Calculated properties

A Ga atom (neighbours O at 1.83, 1.87 and 1.89 Å; nearest metal Ga at 2.63 Å; 1.85 Å from the defect) with the most spin in its sphere at an O vacancy holding one H (charge 0; as H on metal; the missing O was bonded to 3 Ga; nearest metals Ga at 1.7 Å, Ga at 1.9 Å, Ga at 2.1 Å, Ga at 3.4 Å and Ga at 3.5 Å) in amorphous oxide of Ga and Zn in the atomic ratio 5:1 was studied in DFT (r2SCAN) (remark: not checked against measurements; a learned potential made the glass; it may ionize in a larger cell; this method's Ga and In couplings were 30 to 70% too small in two measured radicals; the isotropic part lacks core polarization; this form is never the stable one in HSE06), where its isotropic hyperfine parameter for ⁶⁹Ga equals 1661 MHz, its smallest-magnitude ⁶⁹Ga A-tensor principal value equals 1613 MHz, its principal ⁶⁹Ga HFCC (middle in magnitude) equals 1615 MHz and its principal value of A(⁶⁹Ga) with the largest magnitude equals 1755 MHz.
Within DFT (r2SCAN), a Ga atom (neighbours O at 1.82, 1.84, 1.92 and 2.04 Å; nearest metal Ga at 2.83 Å; 1.94 Å from the defect) at an O vacancy (charge +1; the missing O was bonded to 2 Ga; nearest metals Ga at 1.8 Å, Ga at 1.9 Å, Ga at 2.6 Å, Ga at 3.6 Å and Ga at 3.6 Å) in Ga<sub>2</sub>O<sub>3</sub> (amorphous) (remark: not checked against measurements; a learned potential made the glass; the structure isn't a minimum in HSE06; this method's Ga and In couplings were 30 to 70% too small in two measured radicals; the isotropic part lacks core polarization; this form is never the stable one in HSE06) is found to have an isotropic hyperfine parameter for ⁶⁹Ga of 234 MHz, a smallest-magnitude ⁶⁹Ga A-tensor principal value of 208 MHz, a principal ⁶⁹Ga HFCC (middle in magnitude) of 210 MHz and a principal value of A(⁶⁹Ga) with the largest magnitude of 284 MHz.
A Ga atom (neighbours O at 1.84, 1.84 and 1.88 Å; nearest metal Zn at 3.04 Å; 1.84 Å from the defect) with the most spin in its sphere at an O vacancy holding one H (charge 0; as H on metal; the missing O was bonded to 1 Ga and 2 Zn; nearest metals Ga at 1.8 Å, Zn at 1.9 Å, Zn at 2.1 Å, Zn at 2.8 Å and Zn at 3.8 Å) in a-InGaZnO<sub>4</sub> at a low density of 5.24 g/cm³ was studied in HSE06 on r²SCAN geometries (remark: not checked against measurements; a learned potential made the glass; it may ionize in a larger cell; this method's Ga and In couplings were 30 to 70% too small in two measured radicals; the isotropic part lacks core polarization; this form is never the stable one in HSE06), where its isotropic hyperfine parameter for ⁶⁹Ga equals 1404 MHz, its smallest-magnitude ⁶⁹Ga A-tensor principal value equals 1353 MHz, its principal ⁶⁹Ga HFCC (middle in magnitude) equals 1356 MHz and its principal value of A(⁶⁹Ga) with the largest magnitude equals 1503 MHz.